## a shorted capacitor of polar (Pca21) Hf0.5Zr0.5O2 (001) between Ti-ended TiN(111) electrodes, 8 cation planes thick, ordered alloy, rock-salt TiN strained to fit the film, abrupt single-domain model, polarization counted from cubic fluorite, with 1/6 O added for each outermost cation at its top interface, polarized away from the top interface
RPBE on r2SCAN+rVV10 geometries results
remark: the same calculation in HSE06 missed its lab check; the film became distorted at an interface
E_C − E_F at the interface that the polarisation points away from: 0.77 eV
electron SBH at the interface on the head side of the polarization vector: 0.34 eV

## baddeleyite (ZrO2), C–Hf defect pair (CO–HfZr), charge +3, spin 1/2, on the O site with 3 Zr at a mean 2.09 Å, about C1 symmetry, nucleus: O with 1 C at 1.39 Å and 3 Zr at 2.21 to 2.63 Å, 1.39 Å from the atom with the most spin
HSE06 results
smallest-magnitude principal value of the ¹⁷O hyperfine tensor: 3.13 MHz
¹⁷O principal hyperfine coupling constant (middle by magnitude): 6.46 MHz
¹⁷O A-tensor eigenvalue of largest magnitude: -39.7 MHz
core-polarization contribution to the ¹⁷O isotropic hyperfine coupling constant: 10.6 MHz

## antipolar orthorhombic (Pbca) ZrO2 with Al on 12.5% of the cation sites and compensating vacancies on 3.12% of the O sites, the dopants filling adjacent cation planes in turn normal to the polar phase's b axis, Zr28Al4O62 supercell, cell shape and volume relaxed to zero stress
r2SCAN+rVV10 results
cell volume normalised by the number of cation sites: 32.79 Å3

## monoclinic HfO2, Ti–O defect pair (Ti_Hf–O_i), charge -1, spin 1/2, about C1 symmetry, nucleus: O with 3 Hf at 2.05 to 2.10 Å, 4.43 Å from the atom with the most spin
HSE06 results
remark: this charge is never the stable one
smallest-magnitude principal value of the ¹⁷O hyperfine tensor: -2.03 MHz
¹⁷O principal hyperfine coupling constant (middle by magnitude): -2.17 MHz
¹⁷O A-tensor eigenvalue of largest magnitude: -11.3 MHz
core-polarization contribution to the ¹⁷O isotropic hyperfine coupling constant: 2.40 MHz

## CH2 adsorbed on Ru(0001) precovered with 1.9 chd per nm², 1.59 nm² cell, chd: 1,3-cyclohexadiene
optB88-vdW//rev-vdW-DF2 results
remark: the same calculation in rev-vdW-DF2 missed its lab check on clean surfaces
E_f (vs. CH4(g), H2(g)): 0.66 eV

## dissociation of adsorbed CF3C(O)O into adsorbed CF2C(O)O and F on O-precovered Ir(111) (5.8 O atoms per nm²), 1.03 nm² surface supercell
harmonic transition-state theory on optB88-vdW//rev-vdW-DF2 results
remark: the same calculation in rev-vdW-DF2 missed its lab check on clean surfaces' barriers
log10 of the forward rate constant in s⁻¹ at 200 °C: -8.8
log10 of the forward rate constant in s⁻¹ at 300 °C: -4.9
log10 of the forward rate constant in s⁻¹ at 400 °C: -2.2
log10 of the reverse rate coefficient in s⁻¹ per surface site at 300 °C, for unit coverages of the reacting species: 0.4

## alpha-quartz SiO2 [P3221], Ga on Si's site next to P on Si's site, in its lowest form at each charge
HSEsol results
remark: the supercell may bias an open shell's anisotropy; not checked against measurements
lowest eigenvalue of the elastic dipole tensor in charge state +1, with the Fermi level at the VBM (positive for lattice expansion): -6.4 eV
intermediate principal value of the force dipole tensor (elastic dipole, positive for dilation of the crystal) in the +1 charge state, E_F at the valence band top: 0.6 eV
highest elastic dipole principal value for the defect with charge +1, Fermi level at the top of the valence band (expansion positive): 4.8 eV

## amorphous In-Ga-Zn-O (In:Ga:Zn = 4:1:1), O atom (bonded to 2 In, 1 Ga and 1 Zn; 2.45 Å from the defect) at an O vacancy (charge +2; the missing O was bonded to 4 In; nearest metals In at 2.0 Å, In at 2.6 Å, In at 2.6 Å, In at 2.7 Å and In at 3.6 Å)
LAK on r2SCAN geometries results
remark: such values missed their lab check; a learned potential made the glass; includes a lasting rearrangement of the glass
C_Q(¹⁷O): 4.31 MHz

## BCl3 on bare germanium(111), (2×2) with adatoms and rest atoms, coverage 0.60 per nm², reacted: split into BCl2 (on Ge) and Cl (on Ge), 1 B-Cl bond opened
RPBE-D3//r2SCAN+rVV10 results
remark: the same calculation in r2SCAN+rVV10 missed its lab check; other products may be lower
ΔE_ads, reactive, from the gas phase (exothermic < 0): -0.89 eV

## freestanding (101)-oriented tetragonal ZrO2 (P42/nmc) thin film with a thickness of 6 cation layers, indexed with a 3.6 × 3.6 × 5.2 Å unit cell, 1×2 lateral cell, unpassivated faces, 2 Al at Zr sites plus 1 vacant O site per 91 Å² cell, dopants in the next-to-outermost cation layer
r2SCAN+rVV10 results
remark: this method missed its lab check; includes a move of the O vacancy to the surface
segregation energy E_seg relative to the slab centre (negative = favourable): -0.517 eV per Al

## zincblende SiGe, Au-for-Si substitution (AuSi), an ordered alloy, charge -1, atom: Ge with 3 Si at 2.35 to 2.39 Å and 1 Au at 2.44 Å, 2.4 Å from the defect
PBEsol ΔSCF on r2SCAN geometries results
remark: such values missed their lab check; the ground state's spin is unsure; one k-point can split like atoms by about 0.3 eV
ΔE_B(Ge 2p) relative to the perfect crystal: -0.78 eV

## supported Fe_3 cluster on 1L PtSe2 (1T polytype)
r2SCAN+rVV10 results
remark: this method missed its lab check; reactions weren't searched for, so a lower one may exist
energy of a surface-bond-breaking form relative to the ground-state intact form: -4.05 eV

## a bilayer of WSSe (S-W-Se from the bottom) on WSSe (Se-W-S from the bottom) sliding from AbA BcB to AbA CaC stacking, at -2% biaxial strain, sites lettered from the bottom, anions in capitals
optB86b-vdW results
remark: not checked against measurements; sensitive to the choice of valence shells
binding energy between the layers: 25.23 meV Å⁻²
energy barrier for interlayer sliding: 14.78 meV per unit cell
interlayer sliding barrier per unit area: 1.701 meV Å⁻²
theoretical shear strength for interlayer slip: 471 MPa

## Ni2Si [Pnma], Cr diffusing by the vacancy mechanism, Ni sublattice, paired with V_Ni, lattice parameters b < a < c, rich limits at the elemental references or the onset of spontaneous vacancy formation, other compounds not considered
PBEsol on r2SCAN geometries results
remark: the same calculation in r2SCAN missed its lab check; diffusion in real samples may be far faster
activation energy for diffusion including vacancy formation in the nickel-rich limit: 2.59 eV
activation energy for diffusion including vacancy formation in the silicon-rich limit: 1.65 eV

## transition state of the gas-phase oxidative addition Rh(EtCp) + H2O → RhH(EtCp)(OH), reaction in the triplet state
ωB97X-D3(BJ) results
length of the breaking O–H bond: 1.48 Å
Mayer bond order (MBO) of the O–H bond being broken: 0.33
length of the developing rhodium–oxygen bond: 2.04 Å
Mayer bond order of the developing rhodium–oxygen bond: 0.59
length of the developing rhodium–hydrogen bond: 1.58 Å
Mayer bond order of the developing rhodium–hydrogen bond: 0.63

## O_i in a-In-Ga-Zn-O (In:Ga:Zn = 10:1:1), at a site where it rests at charge 0 as a peroxide ion, with O bonded to Ga at 1.86 Å, In at 2.40 Å, and O bonded to Zn at 2.19 Å, In at 2.20 Å, In at 2.22 Å
DD-PBE0 results
remark: a learned potential made the glass; not checked against measurements, and a related check on crystals missed; a single hole may be bound too weakly; one site in one model; a lower form exists
E_CBM - E(-1/-2): 1.05 eV
E(-1/-2) - E_VBM: 1.87 eV